Computed values

* non-crystalline Sn₁₆.₈Ga₁₂.₅In₇.₃O₆₃.₄: r2SCAN+rVV10 (remark: a learned potential made the glass) Cahill-Pohl minimum thermal conductivity at 300 K 0.97 W/(m K), Cahill-Pohl minimum thermal conductivity at high temperature 1.1 W/(m K), longitudinal speed of sound 5.19 km/s, transverse speed of sound 2.66 km/s
* non-crystalline InGePSe (atomic ratio In:Ge:P:Se = 20:21:12:47): r2SCAN+rVV10 (remark: a learned potential made the glass; its conductivities tend to be high) Cahill-Pohl minimum thermal conductivity at 300 K 0.38 W/(m K), Cahill-Pohl minimum thermal conductivity at high temperature 0.39 W/(m K), longitudinal speed of sound 3.00 km/s, transverse speed of sound 1.64 km/s